DFT results

r2SCAN predicts that K8OsTa7O23N in P4mm, No. 99 has a bulk modulus of 180 GPa.